DFT results

Calculations on Ni on Y's site in cubic Y2O3 (Ia-3) (on the Y site with 6 O neighbours at a mean 2.28 Å, net spin 2 μB at charge -1 and 1 μB at charge -2, in a metastable form at charge -1) with r2SCAN (remark: one vibration describes it poorly; the host also self-traps holes; such values missed their lab check) yield an emission FWHM at 0 K for hole capture in charge state -2 of 0.45 eV.

With r²SCAN molecular dynamics, we obtain for the recoil ejection of Cu from the surface of copper (111) (clean starting surface, added fluorine coverage 9.1 nm⁻²) (outward normal kick of 5.908 eV, Cu site with 9 Cu-Cu and 2 Cu-F bonds to the surface, 1.33 Å down from the uppermost atom, 0.66 nm² surface cell at 0 K, one trajectory) (remark: may be off, as the trajectory didn't conserve energy well) an out-of-plane kinetic energy of the copper atom at 112.27 fs of 1.52 eV, an out-of-plane kinetic energy of the copper atom at 135.15 fs of 1.08 eV and an out-of-plane kinetic energy of the copper atom at 167.84 fs of 0.71 eV.

Calculations on interstitial bromine diffusion in cubic rhodium aluminide (RhAl) (Pm-3m) (Br2 pressure of 1 bar, dilute limit assumed, compound phases excluded) with r²SCAN+rVV10 + harmonic transition-state theory on rescaled r²SCAN geometries and vibrations (remark: not checked against measurements; the small cell strains the interstitial, raising its energy; the small cell strains the saddle, raising its energy) yield a log₁₀ of the permeability Φ (atoms m⁻¹ s⁻¹) at 100 °C of -120.1, a log₁₀ of the permeability Φ (atoms m⁻¹ s⁻¹) at 400 °C of -58.8 and a log₁₀ of the permeability Φ (atoms m⁻¹ s⁻¹) at 800 °C of -30.3.

With harmonic transition-state theory on RPBE//rev-vdW-DF2, we obtain for the reaction Rh(acac)(cod)* → Rh(cyclo[CH2CH2CHCHCH2CHCHCH])(acac)* + H* on Rh(211) precovered with 5.6 Al per nm² (1.78 nm² cell, acac: acetylacetonate, cod: 1,5-cyclooctadiene) (remark: it may split as it lands; may be too fast, as any rise to the separated fragments isn't counted) a lg(k_fwd/s⁻¹) at 200 °C of -5.2, a lg(k_fwd/s⁻¹) at 300 °C of -2.2 and a lg(k_fwd/s⁻¹) at 400 °C of 0.0.

Calculations on a single SiTe sheet adopting the SnS crystal structure (nonpolar reference, fully relaxed) with r2SCAN (remark: not checked against measurements; the gap closes away from the polar form, so it's sensitive to the k-mesh; the gap closes, so it's sensitive to the k-mesh) yield a total energy with respect to the polar structure of 114.84 meV per 4-atom cell.

With r²SCAN on HSE06 geometries, we obtain for Si on Hf's site next to Ti on Hf's site in monoclinic HfO2 (P21/c) (charge +1, spin 1/2, about C1 symmetry, nucleus: O with 3 Hf at 2.06 to 2.16 Å, 2.57 Å from the atom with the most spin) (remark: a lower, rearranged state exists; in a test radical the isotropic part was over 25% off the all-electron value) a ¹⁷O isotropic hyperfine coupling constant of -5.47 MHz and a ¹⁷O anisotropic hfi parameter (A∥ − a)/2 of -2.69 MHz.

With PBEsol on rescaled r²SCAN geometries, we obtain for interstitial S in WC (P-6m2) (most stable site, S taken from H2S with release of H2) (remark: not checked against measurements) an E_sol (no ZPE) of 5.86 eV and an energy of dissolution (r2SCAN ZPVE included) of 5.82 eV.

With LAK on r²SCAN+rVV10 geometries, we obtain for HfS2 (P-3m1) with P on 5.56% of the S sites (1.7×10²¹ cm⁻³) (bulk layered crystal, periodic array of neutral dopants, at the undoped r2SCAN+rVV10 lattice, no spin-orbit coupling) (remark: not checked against measurements) an εv − εF for the undoped host with a jellium background at matched hole concentration of 0.268 eV.